- AgAl₂Li in P4/mmm, lattice fixed to that of PdAgAl₂: hybrid DFT (HSE06) electronic density of states near the Fermi level (within about 0.2 eV) 0.263 states/eV per atom, average v_F 9.429 10⁵ m/s
- AuO₄Sr₂ in I4/mmm: hybrid DFT (HSE06) electronic density of states near the Fermi level (within about 0.2 eV) 0.048 states/eV per atom
- CrMo₂O₆V in R3, at a pressure of 6 GPa: DFT-PBEsol electronic density of states near the Fermi level (within about 0.2 eV) 0.436 states/eV per atom
- Ag₂CuSbTe₄ in I4̄2m: r2SCAN+rVV10 electronic density of states near the Fermi level (within about 0.2 eV) 0.344 states/eV per atom
- SiWZr in Ima2: HSE03+SOC electronic density of states near the Fermi level (within about 0.2 eV) 0.401 states/eV per atom
- AuPd₂V in P4/mmm, -1.5% [100] uniaxial strain: TM electronic density of states near the Fermi level (within about 0.2 eV) 0.858 states/eV per atom, average v_F 4.227 10⁵ m/s, σ (uniaxial, tension positive) -4.212 GPa
- Al₃Ru₂Zn in Cmmm, lattice fixed to that of Ru₂AuAl₃: DFT (r2SCAN) electronic density of states near the Fermi level (within about 0.2 eV) 0.351 states/eV per atom, isotropically averaged Drude plasma energy 4.529 eV, directionally averaged resistivity–mean free path product 14.46 10⁻¹⁶ Ω m²
- EuMn2P2 in P-3m1: LDA+U electronic density of states near the Fermi level (within about 0.2 eV) 0.742 states/eV per atom, spin polarisation in the vicinity of the Fermi level -1.87 %, largest local spin magnetic moment μ_spin 6.657 μB
- In3Se2S2 in C2/m, -4.5% biaxial strain in the (001) plane, other dimensions held: DFT (r2SCAN) electronic density of states near the Fermi level (within about 0.2 eV) 0.170 states/eV per atom, strain energy 43.10 meV/atom, average in-plane normal stress (+ tensile, − compressive) -7.245 GPa
- Ge₂Sn in Imm2: DFT-PBEsol electronic density of states near the Fermi level (within about 0.2 eV) 0.051 states/eV per atom
- Ir₇Os in Fm3̄m: PBEsol+SOC electronic density of states near the Fermi level (within about 0.2 eV) 0.890 states/eV per atom
- Fr2WOCl5 in I4mm, at 8 GPa: r2SCAN+SOC electronic density of states near the Fermi level (within about 0.2 eV) 0.365 states/eV per atom
- AlV in P2₁/m: DFT-PBEsol electronic density of states near the Fermi level (within about 0.2 eV) 0.711 states/eV per atom, average v_F 2.668 10⁵ m/s, polycrystalline shear modulus in the Voigt-Reuss-Hill approximation 77.69 GPa, Young's modulus (Voigt–Reuss–Hill average) 199.0 GPa, VRH Poisson's ratio 0.281, polycrystalline P-wave velocity 7.399 km s⁻¹
- Al₃PdZr₂ in R3̄m, +1.5% [11̄00] uniaxial strain: hybrid DFT (HSE06) electronic density of states near the Fermi level (within about 0.2 eV) 0.583 states/eV per atom, strain energy 2.520 meV/atom, σ (uniaxial, tension positive) 3.192 GPa
- HfMgPd₂ in Fm3̄m: DFT (r2SCAN) electronic density of states near the Fermi level (within about 0.2 eV) 0.537 states/eV per atom, average v_F 6.423 10⁵ m/s, polycrystalline shear modulus in the Voigt-Reuss-Hill approximation 44.57 GPa, Young's modulus (Voigt–Reuss–Hill average) 121.0 GPa, elastic stiffness c11 182.4 GPa, elastic stiffness c12 121.9 GPa
- Ta6O in C2/m, +1.2% biaxial strain in the (001) plane: optB88-vdW electronic density of states near the Fermi level (within about 0.2 eV) 0.539 states/eV per atom